Simulation summary

Ge_Rh in RhSi(011) (structure type MnP, Si termination, depth 0.5 Å), Ge relaxes to an off-site position, axes chosen so that b < a < c by RPBE on rescaled rev-vdW-DF2 geometries (remark: the same calculation in rev-vdW-DF2 missed its lab check on pure metals; metastable, as the impurity lies lower away from the site) -> substitution energy E_sub (Ge on the Rh site, elemental solid reference states) 1.70 eV
substitutional W at a lattice site 0.7 Å below the stepped Mo(321) surface by RPBE on rescaled rev-vdW-DF2 geometries (remark: the same calculation in rev-vdW-DF2 missed its lab check on pure metals) -> substitution energy E_sub (W on the Mo site, elemental solid reference states) 0.17 eV, energy of the impurity at this site relative to the same kind of site 4.0 Å deep (negative means more stable here) 0.16 eV
Ag substituting for one Nb atom at a depth of 3.3 Å in Si-terminated NbSi2(10-12) by RPBE on rescaled rev-vdW-DF2 geometries (remark: the same calculation in rev-vdW-DF2 missed its lab check on pure metals) -> substitution energy E_sub (Ag on the Nb site, elemental solid reference states) 3.23 eV, energy of the impurity at this site relative to the same kind of site 4.1 Å deep (negative means more stable here) -0.33 eV
one Al atom replacing one Si atom 4.4 Å under the Si-terminated (112) face of WSi2 in its tetragonal form by rev-vdW-DF2 (remark: this method missed its lab check on pure metals) -> substitution energy E_sub (Al on the Si site, elemental solid reference states) 0.17 eV
S_Cu in the outermost atomic layer of Cu(100), off-site relaxation of S by r2SCAN+rVV10 on rescaled rev-vdW-DF2 geometries (remark: the same calculation in rev-vdW-DF2 missed its lab check on pure metals) -> ΔE for host + H2S(g) → host with S replacing one Cu + H2(g) + Cu(s) -1.21 eV, energy of the impurity at this site relative to the same kind of site 5.4 Å deep (negative means more stable here) -1.87 eV
Ta in place of one Cu atom 3.5 Å below the Al-terminated θ-CuAl2(001) surface by rev-vdW-DF2 (remark: this method missed its lab check on pure metals; a whole plane shifted sideways, so it may depend on the slab's size) -> substitution energy E_sub (Ta on the Cu site, elemental solid reference states) 1.97 eV
Si in place of one Ru atom 3.9 Å below the stepped Ru(10-15) surface by r2SCAN+rVV10 on rescaled rev-vdW-DF2 geometries (remark: the same calculation in rev-vdW-DF2 missed its lab check on pure metals) -> substitution energy E_sub (Si on the Ru site, elemental solid reference states) -0.48 eV
N_Mo defect at a depth of 2.3 Å in Mo/Si-terminated tetragonal MoSi2(110), off-site relaxation of N by RPBE on rescaled rev-vdW-DF2 geometries (remark: the same calculation in rev-vdW-DF2 missed its lab check on pure metals; metastable, as the impurity lies over 1 eV lower away from the site) -> reaction energy of N-for-Mo substitution by NH3 gas, with 3/2 H2(g) and solid Mo as by-products 5.32 eV, energy of the impurity at this site relative to the same kind of site 4.6 Å deep (negative means more stable here) -0.09 eV
single Pt dopant replacing a host atom 4.0 Å under the Rh(110) surface by BEEF-vdW on rescaled rev-vdW-DF2 geometries (remark: the same calculation in rev-vdW-DF2 missed its lab check on pure metals) -> substitution energy E_sub (Pt on the Rh site, elemental solid reference states) -0.02 eV, energy of the impurity at this site relative to the same kind of site 5.2 Å deep (negative means more stable here) 0.00 eV
Co_Ir in the outermost atomic layer of Ir(111) by r2SCAN+rVV10 on rescaled rev-vdW-DF2 geometries (remark: the same calculation in rev-vdW-DF2 missed its lab check on pure metals) -> substitutional incorporation energy of Co from its ferromagnetic elemental solid, with the displaced Ir placed in solid Ir 0.09 eV, energy of the impurity at this site relative to the same kind of site 4.4 Å deep (negative means more stable here) -0.12 eV
Al in place of one Ni atom 0.7 Å below the Si-terminated NiSi2(111) surface by rev-vdW-DF2 (remark: this method missed its lab check on pure metals) -> formation energy of substitutional Al on the Ni site, referenced to solid Al and ferromagnetic solid Ni 1.82 eV
Ga in place of one Al atom 4.0 Å below the Al-terminated Al3Ta(110) surface by RPBE on rescaled rev-vdW-DF2 geometries (remark: the same calculation in rev-vdW-DF2 missed its lab check on pure metals) -> reaction energy of Ga-for-Al substitution by GaH3 gas, with 3/2 H2(g) and solid Al as by-products -1.06 eV
substitutional C on one Sc site 4.8 Å below the Sc-terminated ScSi(010) surface, axes c < a < b, C relaxes off the site by r2SCAN+rVV10 on rescaled rev-vdW-DF2 geometries (remark: the same calculation in rev-vdW-DF2 missed its lab check on pure metals; run without spin, though it may be magnetic; metastable, as the impurity lies lower away from the site) -> substitution energy of C for Sc (C referenced to gas-phase CH4 minus 2 H2, Sc to solid Sc) 6.36 eV
Br_Si in CoSi(100) (Co/Si-terminated, site depth 4.4 Å) by RPBE on rescaled rev-vdW-DF2 geometries (remark: the same calculation in rev-vdW-DF2 missed its lab check on pure metals; the clean slab may be magnetic) -> substitution energy of Br for Si (Br referenced to gas-phase HBr minus ½ H2, Si to solid Si) 5.71 eV
Ni in place of one Al atom 1.1 Å below the Al-terminated Al3Ti(110) surface by r2SCAN+rVV10 on rescaled rev-vdW-DF2 geometries (remark: the same calculation in rev-vdW-DF2 missed its lab check on pure metals) -> substitutional incorporation energy of Ni from its ferromagnetic elemental solid, with the displaced Al placed in solid Al 0.82 eV, energy of the impurity at this site relative to the same kind of site 4.0 Å deep (negative means more stable here) -0.26 eV
Re at an Ti site in a-Ti42C17N41, averaged over the different sites by RPBE on r2SCAN geometries (remark: not checked against measurements; a learned potential made the glass) -> substitution energy relative to bulk Re and bulk Ti 3.18 eV